ωB97M-V/SMD//B3LYP-D4 run on third intermediate (INT3) in the aqueous H₃PO₄ cleavage of the Si-N bond of Si(NH₂)₂(OH)-NHSiH₃, a silicon nitride cluster model, 1 further explicit water, etchant at 1 mol/L, associative path; at this point: adduct finished: Wiberg bond order (WBO) of the silicon–nitrogen bond to the leaving group = 0.46, intrinsic atomic orbital (IAO) charge on the Si center = 1.79 e, IAO atomic charge on the departing N atom = -0.94 e
r²SCAN + T-matrix and Boltzmann transport run on alpha-Ga₂O₃, Siᵢ, charge state +4, free-carrier scattering neglected, defect concentration 1 × 10²⁰ cm⁻³, directionally averaged (remark: this method missed its lab check on dopants that give free carriers; the defect's scattering is probably a little low) finished: lattice thermal conductivity at 300 K with defect scattering from force-constant changes only (defect mass neglected) = 11.8 W/(m·K)
r²SCAN+rVV10 run on bixbyite-structured In₂O₃ (111) surface without adsorbates, etch step *InF2 + HF(g) → *InF2-F + H (on 1 O), where F is shared with In and In (HF splitting its H-F bond; once the site has reacted with 2 HF), supercell cross-section 1.78 nm² finished: length of the newly formed In–F bond in the product = 2.42 angstrom
r²SCAN ΔSCF run on InP, V_P-Be_In, charge +2, atom: Be with 3 P at 2.14 Å, part of the defect (remark: such values missed their lab check, which had only other elements; one k-point can split like atoms by about 0.3 eV; functionals differ on Be's initial-state shifts) finished: initial-state component of the Be 1s XPS chemical shift, referenced to beryllium substituting for indium in the -1 charge state = 0.81 eV, core-hole screening contribution to the Be 1s binding-energy shift with respect to substitutional Be_In with charge -1 = 0.18 eV
HSE06 on r²SCAN geometries run on amorphous In-Ga-Zn oxide (In:Ga:Zn = 1:2:1), O atom (bonded to 2 In and 1 Ga; to 1 In, 1 Ga and 1 Zn without the defect; 2.78 Å from the defect) at an O vacancy holding one H (charge +1; as H on metal; the missing O was bonded to 1 In and 2 Zn; nearest metals Zn at 1.9 Å, In at 1.9 Å, Zn at 1.9 Å, Ga at 3.5 Å and Ga at 3.7 Å) (remark: such values missed their lab check; a learned potential made the glass; includes a lasting rearrangement of the glass) finished: ¹⁷O C_Q = 4.72 MHz
optB88-vdW//rev-vdW-DF2 run on reaction Ru(acac)3* → Ru(CH3C(O)CC(CH3)O)(acac)2* + H* on Al-terminated RuAl(100) precovered with 11.2 H per nm², 1.61 nm² cell, acac: acetylacetonate (remark: the same calculation in rev-vdW-DF2 missed its lab check on clean surfaces' barriers; the barrier may be far too high, as the path may not begin at the reactant's lowest pose) finished: E_TS − E_IS, with the adsorbed reactant as initial state = 2.56 eV
hybrid DFT (HSE06) run on HfZrO4 [Pc], C on O's site, on the O site with 1 Hf + 2 Zr neighbours at a mean 2.11 Å, net spin 1 μB at charge +1 and 0 μB at charge 0, in a metastable form at charge +1 (remark: one charge is never the lowest (negative U); such energies were too low in their lab check) finished: photon energy of vertical emission on electron capture at charge +1, if radiative = 1.55 eV, vertical photoionization energy for electron emission from charge state 0 = 3.72 eV
binary-encounter-Bethe (BEB) theory on G0W0 levels//ωB97X-D3(BJ) run on gaseous GaH(OMe)2, name: hydridodimethoxogallium (remark: not checked against measurements) finished: total electron-impact ionization cross section at 100 eV = 12.9 Å², total electron-impact ionization cross section at 200 eV = 10.8 Å², total electron-impact ionization cross section at 500 eV = 6.76 Å², total electron-impact ionization cross section at 1000 eV = 4.25 Å²
DD-r²SCAN run on 4H-SiC, V_C-Si_C, h and k C sites, moment 1 μB for q = +1 and 0 μB for q = 0, metastable structure for q = +1 (remark: such values missed their lab check) finished: reorganisation energy λ for q = +1, starting at the q = 0 equilibrium geometry = 0.59 eV, Huang–Rhys factor in charge state +1, starting from the geometry of charge state 0 = 15, effective mode energy in charge state +1, one-dimensional +1/0 configuration coordinate = 36 meV, reorganisation energy λ for q = 0, starting at the q = +1 equilibrium geometry = 0.59 eV, Huang–Rhys factor in charge state 0, starting from the geometry of charge state +1 = 14, effective mode energy in charge state 0, one-dimensional +1/0 configuration coordinate = 38 meV
PBEsol (partly with r²SCAN force constants) + T-matrix and Boltzmann transport run on ZnTe, O_Te, charge state 0, optimized geometry with off-center O, 1E20 defects/cc (remark: the same calculation in r2SCAN missed its lab check) finished: phonon thermal conductivity at 300 K with the defect's mass mismatch but unchanged force constants = 17.2 W/(m·K), lattice thermal conductivity at 300 K with defect scattering from force-constant changes only = 7.27 W/(m·K)
harmonic transition-state theory on r²SCAN+rVV10//rev-vdW-DF2 run on N₂H₄* → NH₂NH* + H*, Ru(0001), 1.3 chd nm⁻² precoverage, 1.59 nm² cell, chd: 1,3-cyclohexadiene (remark: the same calculation in rev-vdW-DF2 missed its lab check on clean surfaces' barriers; the search may have missed a lower arrangement of the layer) finished: log₁₀ of the forward rate constant k_f (s⁻¹) at 200 °C = 6.9, log₁₀ of the forward rate constant k_f (s⁻¹) at 300 °C = 8.1, log₁₀ of the forward rate constant k_f (s⁻¹) at 400 °C = 8.9, lg(k_rev/s⁻¹) at 300 °C, site-normalised, unit coverages = -0.6
r²SCAN+rVV10 run on 3-atom Sb nanocluster on the hydroxylated α-Al₂O₃(0001) surface carrying 15.3 bridging OH per nm², no chemical reaction with the support (remark: this method missed its lab check; the flat form isn't level) finished: ΔE(upright or heaped − flat-lying) = 0.52 eV